Relaxed structures from a DFT study of Ga on Al's site next to Y on Al's site in AlN (P63mc)

They can include metastable forms, forms that only their symmetry keeps from distorting, and reference structures, such as a clean host or a free molecule. Many lattices were held, and may come from another functional. Learned potentials proposed many of the starting structures, and made any amorphous part.

A supercell with the defect (78 Al, 1 Ga, 80 N and 1 Y atoms, charge +1, net moment 1 μB), relaxed in HSE06:
160
Lattice="-12.4285 0 0 6.2142 -5.3817 9.9579 -1.5536 13.4542 0" pbc="T T T"
Al -12.439 1.794 0.011
Al -9.31 1.795 0.013
Al -3.113 1.796 0.002
Al -10.878 4.478 -0.001
Al -7.765 4.488 0.013
Al -12.429 7.165 0
Al -9.32 7.171 0.011
Al -6.218 7.176 0.013
Al -10.883 9.849 0.023
Al -1.553 9.847 0.043
Al -9.307 12.566 0.03
Al -6.216 12.559 0.003
Al -3.123 12.567 0.042
Al -12.42 12.573 0.084
N -7.765 -0.896 1.916
N -4.662 -0.9 1.9
N -1.564 -0.886 1.929
N -9.321 1.788 1.901
N -6.216 1.783 1.894
N -3.107 1.791 1.899
N 0.001 1.79 1.904
N -10.879 4.477 1.892
N -7.768 4.487 1.923
N -4.656 4.473 1.89
N -1.551 4.479 1.895
N -9.316 7.173 1.922
N -6.216 7.176 1.936
N -3.097 7.176 1.89
N 0.002 7.174 1.894
N -10.881 9.866 1.911
N -7.774 9.876 1.888
N -4.648 9.876 1.889
N -1.548 9.851 1.93
N -10.861 -0.885 1.951
Al -4.636 6.263 2.45
Al -6.21 9.002 2.448
Al -10.876 0.907 2.516
Al -7.767 0.898 2.5
Al -4.658 0.894 2.488
Al -1.555 0.903 2.504
Al -9.333 3.58 2.48
Al -6.204 3.574 2.472
Al -3.101 3.581 2.484
Al -0.002 3.585 2.492
Al -10.884 6.268 2.476
Al -7.773 6.274 2.511
Al -1.546 6.272 2.478
Al -9.322 8.981 2.481
Al -3.106 8.967 2.488
Al 0.002 8.96 2.505
Al -10.869 11.66 2.513
Al -7.765 11.666 2.495
Al -4.662 11.667 2.495
Al -1.556 11.66 2.487
N -4.623 6.261 4.349
N -6.205 9.018 4.343
N -9.323 -1.788 4.402
N -6.213 -1.788 4.395
N -3.102 -1.782 4.391
N -0.001 -1.794 4.391
N -7.77 0.898 4.396
N -4.654 0.89 4.387
N -1.55 0.904 4.399
N 1.546 0.9 4.404
N -9.342 3.571 4.37
N -6.196 3.565 4.363
N -3.101 3.58 4.386
N -0.002 3.586 4.393
N -1.545 6.27 4.375
N 1.538 6.266 4.366
N -9.322 8.994 4.372
N -3.107 8.971 4.386
N 0.004 8.965 4.4
N -7.754 6.282 4.488
Al -6.142 7.223 4.79
Al -7.769 4.401 4.932
Al -4.655 4.468 4.948
Al -9.385 7.211 4.937
Al -3.082 7.177 4.944
Al -7.77 -0.897 4.982
Al -4.656 -0.898 4.98
Al -1.547 -0.889 4.977
Al 1.547 -0.895 4.982
Al -9.33 1.781 4.988
Al -6.206 1.774 4.975
Al -3.105 1.788 4.979
Al -0.002 1.797 4.99
Al -1.553 4.481 4.975
Al 1.549 4.48 4.975
Al -0.005 7.171 4.974
Al -7.769 9.876 4.963
Al -4.644 9.889 4.959
Al -1.55 9.871 4.975
Al 1.547 9.878 4.982
N -5.871 7.419 6.71
N -7.771 4.25 6.804
N -3.033 7.21 6.843
N 2.923 7.28 6.809
N -6.217 -3.601 6.875
N 0.004 -3.576 6.876
N 3.08 -3.551 6.878
N -3.064 -3.544 6.866
N -7.771 -0.909 6.88
N -4.654 -0.916 6.884
N -1.543 -0.883 6.881
N 1.54 -0.895 6.884
N -6.195 1.731 6.875
N 3.085 1.746 6.885
N -3.106 1.78 6.883
N -0.004 1.8 6.89
N -4.676 4.436 6.856
N -1.562 4.481 6.883
N 1.555 4.485 6.883
N -0.029 7.181 6.872
Y -7.673 6.318 7.338
Al -6.222 -1.786 7.467
Al -3.084 -1.756 7.477
Al 0 -1.79 7.472
Al 3.092 -1.776 7.47
Al -7.772 0.879 7.465
Al -4.647 0.871 7.476
Al -1.548 0.902 7.477
Al 1.535 0.884 7.479
Al -6.206 3.495 7.469
Al 3.081 3.523 7.468
Al -3.1 3.561 7.47
Al -0.002 3.586 7.474
Ga -4.523 6.233 7.513
Al -1.531 6.27 7.474
Al 1.503 6.287 7.468
Al -3.082 8.99 7.469
Al -0.005 8.976 7.463
Al 3.053 9.019 7.472
Al -6.169 9.129 7.501
N -4.66 -4.487 9.369
N -1.556 -4.49 9.365
N 1.552 -4.486 9.365
N 4.658 -4.484 9.368
N -6.214 -1.801 9.363
N -3.102 -1.795 9.376
N -0.006 -1.795 9.376
N 3.106 -1.793 9.368
N -4.655 0.891 9.376
N -1.553 0.899 9.383
N 1.546 0.897 9.384
N 4.663 0.891 9.365
N -6.216 3.582 9.365
N -3.115 3.586 9.371
N -0.001 3.589 9.379
N 3.111 3.586 9.367
N -4.664 6.28 9.431
N -1.56 6.281 9.368
N 1.553 6.284 9.367
N -7.759 6.283 9.529
Al 1.56 4.489 9.95
Al 0.002 -3.591 9.956
Al 1.553 -0.903 9.953
Al 4.66 -0.902 9.955
Al 3.111 1.789 9.951
Al -1.56 4.488 9.953
